DFT (r2SCAN) gives Ca2Pt4AlGe3 in P-4m2 a density of states at the Fermi level of 0.54 per eV per atom.
DFT (r2SCAN) gives Y3Cu2Si3 in Cmcm a number of 4d electrons per yttrium atom in filled states of 2.1, a barycentre of the filled part of the Y 4d band referenced to the Fermi energy of -2.41 eV, a number of 3d electrons per copper atom in filled states of 9.7, a barycentre of the filled part of the Cu 3d band referenced to the Fermi energy of -3.78 eV, a number of 3p electrons per silicon atom in filled states of 3.3 and a barycentre of the filled part of the Si 3p band referenced to the Fermi energy of -2.82 eV.